DFT results

* δ-GaSe (P63mc), sheet, 2 layers: PBE+D3(BJ) cleavage energy 0.30 J/m²